{"formula": "Ru3Rh", "sg": "P63/mmc, No. 194", "xc": "HSE06", "remark": "doubtful: it includes the strain energy of another functional's geometry", "enthalpy of formation [eV atom⁻¹]": 0.0}
{"formula": "BaBiAsO6", "sg": "P312, No. 149", "xc": "BEEF-vdW", "enthalpy of formation [eV atom⁻¹]": -1.6}
{"formula": "Sr2Ir2GaGe", "sg": "P4mm", "xc": "SevenNet-l3i5 (machine-learned potential)", "remark": "doubtful: it relaxed to a cell whose proportions differ from the given one's by over 8%", "enthalpy of formation [eV atom⁻¹]": -0.6}
{"formula": "TiRuCN", "sg": "P-3m1, No. 164", "xc": "PBEsol", "enthalpy of formation [eV atom⁻¹]": -0.3}
{"formula": "Au3NbSe2Te2", "sg": "Cmm2, No. 35", "xc": "HSE06", "enthalpy of formation [eV atom⁻¹]": -0.4}
{"formula": "BeHg2TeSe2", "sg": "Cmc21, No. 36", "xc": "LAK", "remark": "doubtful: it includes the strain energy of another functional's geometry", "enthalpy of formation [eV atom⁻¹]": -0.2}
{"formula": "Hf3S2SeTe3", "sg": "R3, No. 146", "xc": "rVV10", "enthalpy of formation [eV atom⁻¹]": -1.1}
{"formula": "Cu2MnGeS2Te2", "sg": "Fmm2, No. 42", "xc": "optB88-vdW", "remark": "doubtful: it includes the strain energy of another functional's geometry", "enthalpy of formation [eV atom⁻¹]": -0.2}